{"compound": "Si0.5Ge0.5(100)(2×1) with one F per dimer atom", "system": "etch step (*Ge)2GeF2 + F2(g) → (*Ge)GeF3 + *GeF (F2 breaking the Ge-Ge back bond; once the site has reacted with 1 F2), lateral cell area of 1.22 nm²", "method": "HSE06-D3(BJ)//r2SCAN+rVV10", "remark": "not checked against measurements; one random arrangement of the alloy", "ΔE_ads before reaction (negative if bound) [eV]": 0.01, "E(product) − E(separated reactants) [eV]": -5.75, "product energy relative to the isolated reactants, at the most favourable site found [eV]": -5.89}
{"compound": "H-capped 4H-SiC(000-1)", "system": "reaction SiH4(g) + H* → SiH3* + H2(g) (exchange with a surface group; the molecule's Si atom gives one of its own H atoms to the leaving group, and takes the surface's) at a surface C atom, periodic cell with a 0.98 nm² cross section", "method": "RPBE//r2SCAN+rVV10", "remark": "not checked against measurements", "ΔE_ads of the pre-reaction complex (negative when bound) [eV]": 0.08, "reaction energy from separated reactants to separated products [eV]": 0.27, "energy change on going from infinitely separated reactants to surface-bound products, before any desorb [eV]": 0.29, "volatile by-product desorption energy [eV]": -0.01}
{"compound": "hydrogen-terminated Ge(111) surface", "system": "reaction PH3(g) + H* → PH2* + H2(g) (exchange with a surface group; the two bonds swap partners) at a surface Ge atom, 1.25 nm² slab cell", "method": "HSE06-D3(BJ)//r2SCAN+rVV10 with a CCSD(T) cluster correction", "remark": "not checked against measurements", "adsorption energy of the reactant before it reacts (negative values mean binding) [eV]": -0.19, "reaction energy from separated reactants to separated products [eV]": -0.37, "reaction energy excluding product desorption (separated reactants to adsorbed products) [eV]": -0.43, "energy of desorption of the gaseous product [eV]": 0.05}
{"compound": "Si(001)-(2×1):H at an in-plane strain of +3.0%", "system": "reaction SiH4(g) + H* → SiH3* + H2(g) (exchange with a surface group; the molecule's Si atom gives one of its own H atoms to the leaving group, and takes the surface's) at a surface Si atom, 2.51 nm² slab cell", "method": "r2SCAN+rVV10", "remark": "not checked against measurements", "adsorption energy of the reactant before it reacts (negative values mean binding) [eV]": -0.21, "reaction energy from separated reactants to separated products [eV]": -0.17, "reaction energy excluding product desorption (separated reactants to adsorbed products) [eV]": -0.18, "energy of desorption of the gaseous product [eV]": 0.01}
{"compound": "α-cristobalite SiO2(101) terminated by 4.9 non-geminal single silanol groups per nm²", "system": "reaction O-Mo(NtBu)2(NMe2)* + H2O → O-Mo(NtBu)(NHtBu)(NMe2)(OH)* (addition across a double bond; following O-H* + Mo(NtBu)2(NMe2)2 → O-Mo(NtBu)2(NMe2)* + HNMe2; the grafted Mo is bonded to one O of the surface), 1.63 nm² slab cell", "method": "ωB97M-V//r2SCAN+rVV10", "remark": "not checked against measurements", "adsorption energy of the reactant before it reacts (negative values mean binding) [eV]": -0.19, "energy of the product relative to the separated reactants [eV]": 0.10, "energy change from the separated reactants to the product, at the best site located [eV]": -0.26}
{"compound": "hydroxylated monoclinic HfO2(001), with 7.6 bridging OH per nm²", "system": "etch step *Hf + *OH + HI(g) → *Hf-I + H2O(g) (HI turning OH into H2O), 1.06 nm² cell", "method": "RPBE//r2SCAN+rVV10", "remark": "not checked against measurements", "ΔE_ads before reaction (negative if bound) [eV]": 0.15, "reaction energy from the separated reactants to the separated products [eV]": 0.03, "E(adsorbed products) − E(separated reactants) [eV]": -0.28, "ΔE_des of the gaseous product [eV]": 0.31}
{"compound": "β-Si3N4(0001) with a mixed termination of 6.0 NH2 nm⁻² and 6.0 NH nm⁻²", "system": "etch step (*N)ZrF3 + H2O(g) → *NH + ZrF3(OH)(g) (H2O breaking the last Zr-N back bond; once the site has reacted with 2 HF; Zr in place of the reacting Si atom; the site also has a dative bond to *NH2), periodic slab with a lateral area of 1.50 nm²", "method": "r2SCAN+rVV10", "remark": "not checked against measurements", "ΔE_ads prior to reaction (< 0 when bound) [eV]": -0.62, "reaction energy from separated reactants to separated products [eV]": 0.86, "final-state energy relative to the separated reactants (products still adsorbed) [eV]": -1.01, "desorption energy E_des of the volatile product [eV]": 1.87}
{"compound": "amorphous InGaZnO4 with 6.9 OH per nm²", "system": "etch step *Ga + *OH + HF(g) → *Ga-F + H2O(g) (HF turning OH into H2O, with its F going to Ga), 1.16 nm² cell", "method": "rev-vdW-DF2//r2SCAN+rVV10", "remark": "not checked against measurements; one patch of a glass that a learned potential made; the surface is metastable, as it has a lower form", "ΔE_ads before reaction (negative if bound) [eV]": -0.79, "reaction energy from the separated reactants to the separated products [eV]": -0.36, "reaction energy from the separated reactants to the separated products, at the best site found [eV]": -0.35, "E(adsorbed products) − E(separated reactants) [eV]": -0.97, "ΔE_des of the gaseous product [eV]": 0.61}
{"compound": "NH2- and H-covered AlN(10-10), each outermost Al bearing one NH2 and each outermost N one H", "system": "reaction N-H* + SiMe3(NMe2) → N-SiMe3* + HNMe2 (first ligand exchange), 0.93 nm² slab cell", "method": "ωB97M-V//r2SCAN+rVV10", "remark": "not checked against measurements", "adsorption energy of the reactant before it reacts (negative values mean binding) [eV]": -0.63, "reaction energy from separated reactants to separated products [eV]": -0.28, "reaction energy excluding product desorption (separated reactants to adsorbed products) [eV]": -0.71, "energy of desorption of the gaseous product [eV]": 0.43}
{"compound": "unmodified (10-10) surface of B4-type (wurtzite) ZnO", "system": "ligand transfer O* + CCl4 → O-CCl3* + Cl*, which hands Cl to a top Zn atom (originally bonded to 3 O), lateral cell area of 1.34 nm²", "method": "HSE06-D3(BJ)//r2SCAN+rVV10", "remark": "not checked against measurements", "ΔE_ads before reaction (negative if bound) [eV]": -0.79}
{"compound": "hydroxylated bixbyite In2O3(111) surface with a bridging OH density of 3.4 nm⁻²", "system": "reaction O-H* + Ti(OiPr)4 → O-Ti(OiPr)3* + iPrOH (first ligand exchange), 1.78 nm² slab cell", "method": "rev-vdW-DF2//r2SCAN+rVV10", "remark": "not checked against measurements", "adsorption energy of the reactant before it reacts (negative values mean binding) [eV]": -1.77, "reaction energy from separated reactants to separated products [eV]": -0.99, "reaction energy at the most stable site found, from separated reactants to separated products [eV]": -1.32, "reaction energy excluding product desorption (separated reactants to adsorbed products) [eV]": -2.27, "energy of desorption of the gaseous product [eV]": 1.28}
{"compound": "otherwise adsorbate-free GaAs(110) surface", "system": "reaction AsH3(g) + CH3* → AsH2* + CH4(g) (exchange with a surface group; the molecule's H atom bonds to the surface group's C atom, and the rest of the molecule stays on the surface) at a surface Ga atom, H bonded to a neighbouring As, A = 1.35 nm² per cell", "method": "RPBE//r2SCAN+rVV10", "remark": "not checked against measurements", "adsorption energy of the reactant before it reacts (negative values mean binding) [eV]": -0.06, "reaction energy from separated reactants to separated products [eV]": -0.53, "reaction energy excluding product desorption (separated reactants to adsorbed products) [eV]": -0.38, "energy of desorption of the gaseous product [eV]": -0.15}